DFT results

As substituting for C in YAlCO in P63mc (1 in 8) was studied in r²SCAN, where its lattice constant a equals 3.501 Å, its lattice constant c equals 10.43 Å, its avg. dopant–NN distance (3 neighbors) equals 2.407 Å and its relative variation of the volume per atom equals 3.419 %. Within PBEsol, the Ca₄Mg₅Sc (110) surface in P4/mmm (film thickness 10.7 Å) is found to have a DOS within ~0.2 eV of E_F of 0.995 states/eV per atom. Within r²SCAN, Zr substituting for Sc (site 2 of 2) in LaYSc6 in P-6m2 (8.33% Zr) is found to have a lattice constant a of 6.859 Å, a lattice constant c of 5.348 Å, an avg. dopant–NN distance (12 neighbors) of 3.357 Å and a relative variation of the volume per atom of -0.633 %. Within LAK, the (11-20) surface of HfTeH2 in R3m (8.9 Å film) is found to have a conduction band minimum below the vacuum level of 3.8 eV.